Calculated properties

| Compound | Space group | Method | Magnetic moment per atom [μB per atom] |
|---|---|---|---|
| GdBi2O4Br | P4/mmm | PW91 | 0.9 |